First-principles data

Formula & System & Functional & Remark & Result \\
\hline
reaction Cu(CH3C(O)CHC(CH2)O)(acac)* → Cu(acac)* + CH3C(O)CHC(CH2)O* on Al/Cu-terminated η2-CuAl(001) (axes b < c < a) & acac: acetylacetonate & rev-vdW-DF2 & this method puts whole depositions too far uphill & surface reaction energy ΔE, each adsorbate in its own cell -0.79 eV \\
glassy MgSiO$_3$ & reaction Si-O + HBr → Si-Br + H-O of one molecule with one Si-O bond, at one 1.64 Å bond between the attacked Si (bonded to 4 O) and the leaving O (bonded to 1 Si and 2 Mg, at 116° and 134° to the bond), selected for its low transition state & PBE0-D3(BJ) on r²SCAN+rVV10 geometries & the same calculation in r2SCAN+rVV10 missed its lab check on reaction energies; a learned potential made the glass; other bonds change too; the search is unsure in glasses with a metal & Δ$_r$E relative to the infinitely separated molecule and glass, negative if exoergic 0.69 eV \\
surface reaction Ta(CH$_3$)$_3$(NH$_2$)Cl$_2$* → Ta(CH$_3$)$_3$Cl$_2$* + NH$_2$* on the N termination of ε-phase TaN(10$\bar{1}$1) & - & r²SCAN+rVV10//rev-vdW-DF2 & this method puts whole depositions too far uphill; a bond is so stretched that an adsorbate may be little more than its pieces; a pose with a barely broken bond is lower & surface reaction energy ΔE, each adsorbate in its own cell -1.84 eV \\
glassy GeSe & reaction Ge-Se + HCl → Ge-Cl + H-Se of one molecule with one Ge-Se bond, attack on Ge bonded to 2 Se and 1 Ge at one representative 2.43 Å bond, leaving Se bonded to 2 Ge, 104° bond angle at that Se & r²SCAN on r²SCAN+rVV10 geometries & the same calculation in r2SCAN+rVV10 missed its lab check on reaction energies; a learned potential made the glass; the attacked bond doesn't fully break & Δ$_r$E relative to the infinitely separated molecule and glass, negative if exoergic 0.88 eV \\
surface reaction SiCl$_3$(a) → SiCl$_2$(a) + Cl(a) on the Si termination of HfSi(210) (unit cell axes b < c < a) & - & r²SCAN+rVV10//rev-vdW-DF2 & not checked against measurements & surface reaction energy ΔE, each adsorbate in its own cell -0.30 eV \\
CHCHCHCHCC + O → CCHCHCHCC + OH reaction with all species adsorbed on Rh(100) & - & rev-vdW-DF2 & not checked against measurements & surface reaction energy ΔE, each adsorbate in its own cell -0.13 eV \\
MgF$_2$(110) & ligand transfer F* + AlCl3 → Cl* + AlFCl2, which hands Cl to a top Mg atom (originally bonded to 5 F), A = 1.58 nm² per surface cell & ωB97M-V//r²SCAN+rVV10 & not checked against measurements; the ligand ends on another atom & overall reaction energy, separated reactants to separated products 0.09 eV \\
decomposition of the AlH adsorbate to Al and H adatoms on platinum (111) & - & optB88-vdW//rev-vdW-DF2 & this method puts whole depositions too far uphill & surface reaction energy ΔE, each adsorbate in its own cell 0.08 eV \\
CH$_3$CH$_2$OH(ads) → CH$_3$CHOH(ads) + H(ads) on Ru(0001) at a C$_2$H$_5$ precoverage of 4.9 nm⁻² & lateral cell area: 1.02 nm² & optB88-vdW//rev-vdW-DF2 & not checked against measurements; the layer has a lower arrangement that the search missed; the search may have missed a lower arrangement of the layer & surface reaction energy ΔE, each adsorbate in its own cell 0.32 eV \\
reaction Hf(cyclo[CCHCHCHCH])(Cp)* → Hf(Cp)* + cyclo[CCHCHCHCH]* on Hf/N-terminated HfN(100) & - & RPBE//rev-vdW-DF2 & this method puts whole depositions too far uphill & surface reaction energy ΔE, each adsorbate in its own cell 0.82 eV \\
reaction Ni(Me-amd)* → Ni* + Me-amd* on Al-terminated NiAl(100) & Me-amd: N,N'-dimethylacetamidinate & r²SCAN+rVV10//rev-vdW-DF2 & this method puts whole depositions too far uphill & surface reaction energy ΔE, each adsorbate in its own cell -0.07 eV \\
clean Si0.5Ge0.5(001)-2×1, strained to the lattice of Si (−2.0%) & reaction BH3(g) → BH2* + H* (dissociative adsorption; BH2 goes to the Ge atom and H to the Si atom) at the two atoms of one dimer (bare Si and bare Ge), 2.36 nm² cell & RPBE//r²SCAN+rVV10 & not checked against measurements; one random arrangement of the alloy; other bonds change too & ΔE$_{rxn}$ from the separated reactants to the product -1.23 eV \\
the reaction CH3CH2I* → CH3CHI* + H* on Ir(111) precovered with 2.9 CH2CHCH2 per nm² & 1.03 nm² cell & r²SCAN+rVV10//rev-vdW-DF2 & not checked against measurements & surface reaction energy ΔE, each adsorbate in its own cell -0.30 eV \\
glassy Al$_2$SiO$_5$ & reaction Si-O + HCl → Si-Cl + H-O of one molecule with one Si-O bond, breaking one 1.61 Å bond picked to give a low-energy product, where the target Si has 4 bonds to O and the outgoing O has 1 to Si and 1 to Al, meeting at 113° & r²SCAN+rVV10 & this method missed its lab check on reaction energies; a learned potential made the glass; other bonds change too; the search is unsure in glasses with a metal; the molecule splits at another bond first & Δ$_r$E relative to the infinitely separated molecule and glass, negative if exoergic 0.01 eV \\
surface step H$_2$* + Br* → HBr* + H* on an Mo(321) slab carrying 7.2 preadsorbed Br atoms per nm² & lateral cell area: 1.11 nm² & RPBE//rev-vdW-DF2 & not checked against measurements & surface reaction energy ΔE, each adsorbate in its own cell 0.72 eV \\
elementary step CH$_2$NH* → CH$_2$N* + H* at the Al/Ru-terminated (110) surface of RuAl & - & r²SCAN+rVV10//rev-vdW-DF2 & not checked against measurements; the slab's lower magnetic state isn't used & surface reaction energy ΔE, each adsorbate in its own cell -0.63 eV \\